Crystal & Space group & System & Method & Remark & Result \\
\hline
bare monoclinic ZrO2(-111) & - & surface Zr atom (bonded to 6 O, and to Cl of the adsorbate; 1.1 Å below the adsorbate-free surface's top heavy atom; one of 2 alike) beside intact adsorbed AlCl3, coverage 0.75 per nm² & r2SCAN ΔSCF on r2SCAN+rVV10 geometries & its lab check passed, but had no case like this; its calibration, in a metal, may not carry over; at best metastable, as a reacted form is lower; less sure for a transition metal in a compound & Zr 3d5/2 core ionization energy (relative to the vacuum level of the surface with no adsorbate, calibrated using one experimental peak) 186.88 eV \\
Al,V co-doped antipolar orthorhombic Pbca HfO2 with 3.12% Al and 3.12% V on the cation sites & - & relaxed lattice parameters and positions (zero stress), one Hf30AlVO64 SQS, no configurational averaging & GGA-PBEsol & not checked against measurements & energy relative to the polar orthorhombic Pca2_1 phase -9.1 meV per formula unit \\
amorphous Ga-Zn oxide (Ga:Zn = 1:1) & - & Ga atom (with a share of the trapped electrons; neighbours O at 1.84, 1.97 and 2.02 Å; nearest metal Zn at 2.33 Å; 2.67 Å from the defect) at interstitial H (charge -1; as a hydroxyl; nearest metals Zn at 2.4 Å, Zn at 2.4 Å, Zn at 2.5 Å, Zn at 2.6 Å and Ga at 2.7 Å) & LAK ΔSCF on r2SCAN geometries & not checked against measurements; a learned potential made the glass; metals trap two of the electrons; includes a lasting rearrangement of the glass; without the cell's charged background, about 0.2 eV higher per unit of positive charge & Ga 2p core-level shift (CLS) from the mean Ga binding energy in the pristine film -0.82 eV \\
Al(CH3CH(CH2)CH3)2(Me-amd)(ads) on CoAl(110) (Al/Co termination) & - & Me-amd: N,N'-dimethylacetamidinate & detailed balance with unit sticking on rev-vdW-DF2 & this method missed its lab check on binding energies; the program warned about an electronic state & log10 k_des(200 °C) in s⁻¹ -1.2; log10 k_des(300 °C) in s⁻¹ 2.8 \\
rutile GeO2 & P42/mnm & complex formed by Ga at the Ge position and Si at the Ge position, lowest-energy configuration for each charge state & HSEsol & not checked against measurements & defect relaxation volume in charge state +1 at EF = E_VBM 0.5 Å³; relaxation volume (charge state +1, electron reservoir at the CBM) 8.8 Å³ \\
dissociation of cyclo[CH2CH2CH2CH2CH2]* into cyclo[CH2CH2CH2CH2CH]* and H* on Sc/Si-terminated ScSi(010) (c < a < b setting) & - & - & optB88-vdW//rev-vdW-DF2 & the same calculation in rev-vdW-DF2 missed its lab check & forward barrier Ea,fwd, referenced to the adsorbed reactant 1.08 eV; saddle-point energy with respect to the gaseous reactant 0.45 eV \\
Al,P co-doped antipolar orthorhombic Pbca HfO2 with 9.38% Al and 9.38% P on the cation sites & - & relaxed lattice parameters and positions (zero stress), one Hf26Al3P3O64 SQS, no configurational averaging & r²SCAN & not checked against measurements & energy relative to the m-phase 185.4 meV per formula unit \\
C interstitial near the 4H-SiC(11-20)/nitrided SiO2 interface & - & 0.9 Å into the 4H-SiC from interface 2, bonded to 1 C + 2 Si at charge +2, bonded to 4 Si at charge -2, Fermi level at the VBM of 4H-SiC, against graphite & HISS & one site in one model; the defect moves or rebonds away from this site; not converged with the cell's size; not checked against measurements & E^f (q = -1) 7.81 eV; E^f (q = -2) 10.19 eV \\
cubic Y2O3 & Ia-3 & Ni at the Y position, at the Y site with 6 O neighbors (average distance 2.28 Å), spin moment 0 μB in the +1 charge state and 1 μB in the 0 charge state & r²SCAN & a lower electronic state was found; such barriers missed their lab check, and real ones can be far lower & Marcus barrier for electron capture in charge state +1 1.38 eV \\
amorphous mixed oxide of indium, gallium and zinc in the atomic proportions 5:1:6 & - & O atom (bonded to 2 In and 2 Zn; 3.71 Å from the defect) at interstitial H (charge +1; as a hydroxyl; nearest metals In at 2.6 Å, In at 2.7 Å, In at 2.7 Å, Zn at 2.9 Å and Ga at 2.9 Å) & HSE06 on r2SCAN geometries & such values missed their lab check; a learned potential made the glass; includes a lasting rearrangement of the glass & ¹⁷O quadrupole coupling C_Q (eQV_zz/h) 6.53 MHz \\
a-CaMgSi2O6 & - & reaction Si-O + HF → Si-F + H-O of one molecule with one Si-O bond, at one 1.6 Å bond between the attacked Si (bonded to 4 O) and the leaving O (bonded to 1 Si and 2 Ca, at 94° and 134° to the bond), selected for its low transition state & r2SCAN+rVV10 & barely checked against measurements; a learned potential made the glass; other bonds change too; probably about 0.2 eV too low, to judge by coupled cluster on molecules; the search is unsure in glasses with a metal; the attacked bond doesn't fully break & transition state energy ETS (referenced to the free gas and pristine glass) -0.40 eV \\
reaction Ru(EtCp)(dmpd)(g) + 10 O3(g) → Ru(s) + 14 CO2(g) + 8 H2(g) + 2 H2O(g) & - & dmpd: 2,4-dimethylpentadienyl & RPBE//rev-vdW-DF2 & this method missed its lab check, putting depositions too far uphill & electronic reaction energy ΔEr -73.50 eV; reaction free energy ΔG(T = 200 °C, pi = 1 bar for each gas) -82.48 eV; reaction free energy ΔG(T = 300 °C, pi = 1 bar for each gas) -84.14 eV; reaction free energy ΔG(T = 400 °C, pi = 1 bar for each gas) -85.80 eV \\